Crystal  System  Method  Remark  Valence band maximum below the vacuum level [eV]
AlBP2  2D form  rSCAN  -  5.5
BiSbSe3  2D form  DFT (PBE)  -  5.7
AlTaSe2Te2  2D form, uniaxially strained by +3% along a shortest lattice vector, transverse dimensions unchanged  DFT (PBE)  doubtful  4.9
HfSSe  2D form, biaxial in-plane strain ε = +1%  HSE06@PBE  doubtful  6.2
Bi2S3  2D form, biaxial in-plane strain ε = +2%  hybrid DFT (HSE06)  -  6.4
GeSb2SeTe3  2D form, biaxial in-plane strain ε = +2.4%  RPBE  doubtful  5.0
Li4OI2  2D form, biaxial in-plane strain ε = +2.25%  DFT (PBEsol)  -  5.9
Bi2Se3  2D form  rSCAN  -  6.2
ScSbSeTe2  2D form, uniaxial Δa/a0 = +0.5%, with a the shortest lattice vector  DFT (PBE)  doubtful: the k-points may have missed a band edge, or a crossing of bands  5.8
Sc2SeTe2  2D form, uniaxial strain of +3% in the sheet plane, transverse to the shortest primitive vector  DFT (PBE)  -  5.4
SnBiSbTe4  sheet  DFT-LDA  -  5.3
Ge4SSeTe2  sheet  HSE06@PBE  -  4.3
BiSb5Se9  sheet  WC  -  5.5
ordered ZrS0.25Se1.75  2D form, biaxial in-plane strain ε = +1.5%  DFT (r2SCAN)  -  6.2
AlN  sheet  PBE0@PBE  -  6.6
InCr3O4Cl4  2D form, biaxial in-plane strain ε = +1.5%  DFT (PBE)  doubtful  5.9
WSeTe  2D form, biaxial in-plane strain ε = -2.4%  WC  -  4.7
Ge2PBr  sheet  DFT-LDA  -  5.9
Zn3CoBr8  2D form  revTPSS  -  6.6
MoSe2  2D form, uniaxial strain of +1.2% in the sheet plane, transverse to the shortest primitive vector  DFT (PBEsol)  -  5.4
TlI  2D form, biaxial in-plane strain ε = +1%  DFT (r2SCAN)  -  5.6
ordered Sn0.5Ge0.5O  2D form  DFT (PBEsol)  doubtful  5.2
SnPt2S2Te3Se  sheet, +2.4% uniaxial strain along a shortest lattice vector  DFT (PBEsol)  doubtful  5.4
ZnO  2D form  HSE06@PBE  -  6.0
W2MoS6  2D form  DFT (PBEsol)  -  5.8
GeSSe  sheet, on the lattice of HfSSe  optB88-vdW  doubtful  6.7
ordered GeTe0.5Se0.5  2D form, uniaxial Δa/a0 = +2%, with a the shortest lattice vector  DFT-LDA  -  4.8
Pb2SSe  sheet, +2% uniaxial strain along a shortest lattice vector  vdW-DF-cx  doubtful  4.4
As4P3Br3  2D form, uniaxial Δa/a0 = +1.2%, with a the shortest lattice vector  DFT (PBE)  doubtful  5.4
GaSe  2D form  HSE03  -  6.2
Sn3PbO4  2D form, +1.6% in-plane uniaxial strain perpendicular to the shortest lattice vector, other dimensions fixed  DFT (PBE)  doubtful  5.3
HfSe2  sheet, +2.4% uniaxial strain in its plane, at right angles to a shortest lattice vector  DFT (r2SCAN)  -  6.0